r²SCAN predicts that NdAsS [Pnma, No. 62] has a density of states at the Fermi energy of 0.005 per eV per atom.
r²SCAN predicts that Zr<sub>4</sub>NiBi<sub>2</sub> [I4/mcm, No. 140] has an imaginary part of the dielectric constant due to interband transitions at 0.5 eV of 39, an imaginary part of the dielectric constant due to interband transitions at 0.75 eV of 49, an imaginary part of the dielectric constant due to interband transitions at 1 eV of 35, an imaginary part of the dielectric constant due to interband transitions at 1.25 eV of 32, an imaginary part of the dielectric constant due to interband transitions at 1.5 eV of 27 and an imaginary part of the dielectric constant due to interband transitions at 2 eV of 16.
r²SCAN+rVV10 predicts that Rb<sub>3</sub>Pa<sub>2</sub>UAs<sub>6</sub> [C2/m, No. 12] has a ⟨V<sub>Bader</sub>⟩(Rb) of 29.4 Å³, a ⟨V<sub>Bader</sub>⟩(Pa) of 22.0 Å³, a ⟨V<sub>Bader</sub>⟩(U) of 21.7 Å³ and a ⟨V<sub>Bader</sub>⟩(As) of 36.3 Å³.
r²SCAN predicts that Zr<sub>4</sub>CO [P2/m, No. 10] has a spectral reflectance R(λ) at 450 nm of 41 %, a spectral reflectance R(λ) at 550 nm of 46 %, a spectral reflectance R(λ) at 633 nm of 49 % and a spectral reflectance R(λ) at 650 nm of 49 %.